According to r²SCAN, Y₃MgN (space group #47) (remark: without LO-TO splitting) has a highest phonon wavenumber at q = 0 (without LO–TO splitting) of 373 cm⁻¹. According to AM05, Mg2SiO4 (space group P-3m1) has a calculated energy band gap of 4.90 eV. In the lab, Mg2SiO4 (forsterite, Pnma) shows an optical gap of 7.5 eV (single crystal, onset of absorption, possibly excitonic, band gap may be higher, optical transmission).